DFT results

Task: estimate the transition-state theory on rev-vdW-DF2//r2SCAN+rVV10 result for the reaction Ga(CH3)2* → GaCH3* + CH3* (decomposition of an adsorbed fragment; the group's CH3 moves to a surface Si atom that is three or more bonds from its site, and its Ga atom bonds to a surface Si atom that is two bonds from its site) at the two atoms of one dimer (Si-Ga(CH3)2 and Si-CH3) on otherwise uncovered silicon (001) surface with 2×1 periodicity (surface cell area 2.36 nm²) (remark: r2SCAN+rVV10 missed its lab check on barriers; a state with two lone dangling bonds may have a lower, spin-polarized form).
Answer: log10 k (k in s⁻¹) at 400 °C 9.9, log10 k (k in s⁻¹) at 600 °C 10.4, log10 k (k in s⁻¹) at 800 °C 10.6 and log10 k (k in s⁻¹) at 1000 °C 10.8

Task: estimate the transition-state theory on HSE06-D3(BJ)//r2SCAN+rVV10 result for the reaction O-SiMe2(NMe2)* + O3 → O-SiMe(NMe2)(CH2-OOOH)* (oxidant's insertion; following O-H* + SiMe2(NMe2)2 → O-SiMe2(NMe2)* + HNMe2; the grafted Si is bonded to one O of the surface) on α-cristobalite SiO2(101) surface with a single-silanol density of 4.9 nm⁻² (surface cell area 1.63 nm²) (remark: not checked against measurements; an electron probably moves on adsorption; one determinant describes ozone poorly; the surface has already gained unpaired spins).
Answer: log k (base 10, s⁻¹) referenced to the adsorbed state, T = 100 °C 4.5, log k (base 10, s⁻¹) referenced to the adsorbed state, T = 200 °C 6.4 and log k (base 10, s⁻¹) referenced to the adsorbed state, T = 300 °C 7.6

Task: estimate the transition-state theory on HSE06-D3(BJ)//r2SCAN+rVV10 with a ωB97M-V cluster correction result for the reaction Ge2H6(g) → GeH3* + GeH3* (dissociative adsorption; GeH3 goes to the Si atom and GeH3 to the Ge atom) at the two atoms of one dimer (bare Si and bare Ge) on H-precovered Si0.5Ge0.5(001)-(2×1), reaction site excepted, under −2.0% epitaxial strain to match Si (surface cell area 2.36 nm²) (remark: r2SCAN+rVV10 missed its lab check on barriers; a lower path may exist; one random arrangement of the alloy).
Answer: log k (base 10, s⁻¹) referenced to the adsorbed state, T = 800 °C 7.9 and log k (base 10, s⁻¹) referenced to the adsorbed state, T = 1000 °C 8.6